Simulation summary

r²SCAN on HSE06 geometries run on MgO (space group Fm-3m), C on O's site, charge 0, spin 1, about D3d symmetry (remark: such values missed their lab check; not corrected for spin contamination) finished: electron spin dipole-dipole part of the fine-structure parameter D = 21530 MHz, magnitude of the transverse zero-field splitting from dipolar spin-spin coupling alone = 0.00 MHz
HSE06 run on 3C-SiC (space group F-43m), interstitial C, 3C polytype, charge 0, spin 1, about D2d symmetry (remark: such values missed their lab check; not corrected for spin contamination) finished: electron spin dipole-dipole part of the fine-structure parameter D = 2308 MHz, magnitude of the transverse zero-field splitting from dipolar spin-spin coupling alone = 0.00 MHz
r²SCAN on HSE06 geometries run on α-aluminum(III) oxide (space group R-3c), interstitial N, q = +1, S = 1, approximate C1 symmetry (remark: such values missed their lab check; a lower, rearranged state exists; the ground state is unsure; not corrected for spin contamination) finished: electron spin dipole-dipole part of the fine-structure parameter D = 33527 MHz, magnitude of the transverse zero-field splitting from dipolar spin-spin coupling alone = 189 MHz